Q: What does r2SCAN+rVV10 with HSE06 band edges give for substitutional Co on the Ta site in rubidium copper tantalum selenide (Rb2CuTaSe4) [Fddd] (in the growth that favours it most) (remark: further charges may be stable)?
A: The energy of defect formation with the Fermi level at the gap centre is 0.98 eV.

Q: What does r2SCAN with HSE06 band edges give for substitutional C on the N site in La3NOS2 [C2/m] (in the growth that favours it most)?
A: The energy of defect formation with the Fermi level at the gap centre is 2.29 eV.